formula & symmetry & system & method & remark & result \\
\hline
MgGa2SiP4 & Pmn21 & (210) slab & the study of adsorption in HSE06+D4 (starting from r2SCAN's structures) & - & E_ads(H) from HSE06+D4 0.04 eV \\
LiCa3CoO6 & R-3c & (11-20) slab & the study of adsorption in HSE06+D4 (starting from r2SCAN's structures) & - & E_ads(H) from HSE06+D4 -2.61 eV \\
Ga7BN8 & Cm & (001) surface & the study of adsorption in HSE06+D4 (starting from r2SCAN's structures) & on one of two sides that nearly tie & E_ads(H) from HSE06+D4 -0.88 eV \\
ZrNiSi & Pnma & (101) surface & the study of adsorption in HSE06+D4 (starting from r2SCAN's structures) & - & E_ads(H) from HSE06+D4 -1.15 eV; E_ads(N) from HSE06+D4 -1.92 eV; HSE06-D4 adsorption energy of H relative to that of N 0.77 eV \\
Mg3WN4 & P2/c & (10-1) slab, slab: large & the study of adsorption in HSE06+D4 (starting from r2SCAN's structures) & - & E_ads(H) from HSE06+D4 -0.13 eV \\
PdPtSi2 & P21/m & (011) slab & the study of adsorption in HSE06+D4 (starting from r2SCAN's structures) & - & E_ads(H) from HSE06+D4 -0.88 eV; E_ads of CO (HSE06+D4) -0.83 eV; HSE06-D4 adsorption energy of H relative to that of CO -0.05 eV \\
IrCu & C2/m & (001) surface & the study of adsorption in HSE06+D4 (starting from r2SCAN's structures) & - & E_ads(H) from HSE06+D4 -0.38 eV; E_ads of CO (HSE06+D4) -0.94 eV; HSE06-D4 adsorption energy of H relative to that of CO 0.56 eV \\
Ni3In2Sb & P6/mmm & (0001) slab & the study of adsorption in HSE06+D4 (starting from r2SCAN's structures) & - & E_ads(H) from HSE06+D4 -0.71 eV; E_ads(S) from HSE06+D4 -1.37 eV; HSE06-D4 adsorption energy of H relative to that of S 0.66 eV \\
Ta3Ru8Al7 & Cmmm & (010) slab & the study of adsorption in HSE06+D4 (starting from r2SCAN's structures) & - & E_ads(H) from HSE06+D4 -0.22 eV; E_ads of CO (HSE06+D4) -0.76 eV; HSE06-D4 adsorption energy of H relative to that of CO 0.54 eV \\
Ga5O6(BO3) & Cmc21 & (010) surface & the study of adsorption in HSE06+D4 (starting from r2SCAN's structures) & at this coverage & E_ads(H) from HSE06+D4 0.54 eV \\
TiMo2In2C2 & P63/mmc & (0001) slab & the study of adsorption in HSE06+D4 (starting from r2SCAN's structures) & - & E_ads(H) from HSE06+D4 -0.04 eV \\
LiZrTiTaC2S2 & R3m & (0001) surface & the study of adsorption in HSE06+D4 (starting from r2SCAN's structures) & - & E_ads(H) from HSE06+D4 0.75 eV \\
Sr2LaTaO6 & P21/c & (100) surface & the study of adsorption in HSE06+D4 (starting from r2SCAN's structures) & - & E_ads(H) from HSE06+D4 0.67 eV \\
Ta3Mo2Bi2 & I4/mmm & (001) slab & the study of adsorption in HSE06+D4 (starting from r2SCAN's structures) & - & E_ads(H) from HSE06+D4 0.41 eV \\
chalcopyrite-type zinc germanium phosphide & - & (110) slab, slab: large & the study of adsorption in HSE06+D4 (starting from r2SCAN's structures) & - & E_ads(H) from HSE06+D4 -0.33 eV \\
ditungsten carbide & P-31m & (11-21) slab & the study of adsorption in HSE06+D4 (starting from r2SCAN's structures) & - & E_ads(H) from HSE06+D4 -1.20 eV \\
Pd8Zr33N30 & P-1 & (001) slab & the study of adsorption in HSE06+D4 (starting from r2SCAN's structures) & - & E_ads(H) from HSE06+D4 -0.39 eV; E_ads of OH (HSE06+D4) 1.05 eV; HSE06-D4 adsorption energy of H relative to that of OH -1.44 eV \\
ordered Mg0.75Zn0.25O & I4/mmm & (110) slab & the study of adsorption in HSE06+D4 (starting from r2SCAN's structures) & at this coverage & E_ads(H) from HSE06+D4 -0.63 eV \\
W5ReSi12 & Cmme & (100) slab & the study of adsorption in HSE06+D4 (starting from r2SCAN's structures) & on one of two sides that nearly tie & E_ads(H) from HSE06+D4 -0.74 eV; E_ads(Cl) from HSE06+D4 -1.52 eV; HSE06-D4 adsorption energy of H relative to that of Cl 0.79 eV \\
Rb3VSe3S & Pnma & (011) surface, slab: large & the study of adsorption in HSE06+D4 (starting from r2SCAN+rVV10's structures) & - & E_ads(H) from HSE06+D4 0.06 eV \\
Ba2VSe4 & P21/m & (10-1) slab, slab: large & the study of adsorption in HSE06+D4 (starting from r2SCAN+rVV10's structures) & - & E_ads(H) from HSE06+D4 0.21 eV \\
TaW2Ge & P4/nmm & (001) slab & the study of adsorption in HSE06+D4 (starting from r2SCAN's structures) & - & E_ads(H) from HSE06+D4 0.03 eV \\
Ni9Pd4SiTe25 & P3 & (0001) slab & the study of adsorption in HSE06+D4 (starting from r2SCAN's structures) & on one of two sides that nearly tie & E_ads(H) from HSE06+D4 -0.37 eV; HSE06-D4 adsorption energy of H relative to that of S 0.35 eV \\
cadmium aluminate & R-3m & (0001) slab & the study of adsorption in HSE06+D4 (starting from r2SCAN's structures) & - & E_ads(H) from HSE06+D4 1.48 eV \\